Q: What does r2SCAN meta-GGA give for Br3ClMgRb2 (Immm)?
A: The CBM effective mass is 0.37 m_0.

Q: What does rev-vdW-DF2 give for an isolated sheet of BiCuP2Se6 (R-3) (1 layer thick)?
A: The CBM effective mass is 0.14 m_0.

Task: estimate the HSE06 hybrid DFT result for Ge2Pt3SiTi3 (Imm2) (remark: doubtful).
Answer: CBM effective mass 0.56 m_0

Q: What does r2SCAN+D3(BJ) give for K3NbSe2Te2 (Fmm2)?
A: The CBM effective mass is 1.02 m_0.

Task: estimate the WC result for HgMgTe2 (Pmn21).
Answer: CBM effective mass 0.09 m_0

Q: What does TM give for AuBaCaClO2 (P2/m)?
A: The CBM effective mass is 0.65 m_0.

Q: What does WC give for BiMgRb (P4/nmm)?
A: The CBM effective mass is 0.05 m_0.

Q: What does DFT (PBEsol) give for Ba4BrHN2 (R-3m)?
A: The CBM effective mass is 0.72 m_0.

Q: What does rVV10 give for ClSbSe (R-3m)?
A: The CBM effective mass is 0.22 m_0.

Task: estimate the DFT-LDA result for PbZrO3 (R-3).
Answer: CBM effective mass 0.92 m_0

Task: estimate the r2SCAN+D3(BJ) result for In2S5 (C2/m).
Answer: CBM effective mass 0.33 m_0

Task: estimate the DFT (PBEsol) result for AgK4Li3S8Ti2 (P1) (remark: doubtful: the gap is so narrow that the bands may be inverted).
Answer: CBM effective mass 7.23 m_0

Q: What does r2SCAN meta-GGA give for As2S3SeSr (P1)?
A: The CBM effective mass is 0.39 m_0.

Q: What does HISS give for BaO12Ru2SrTe2 (C2) (remark: doubtful)?
A: The CBM effective mass is 3.73 m_0.

Q: What does LAK give for Ag2S3Si (Cmc21)?
A: The CBM effective mass is 0.27 m_0.

Task: estimate the r2SCAN+rVV10 result for Ba2NaO12Sr2Ta3 (Fmmm).
Answer: CBM effective mass 0.78 m_0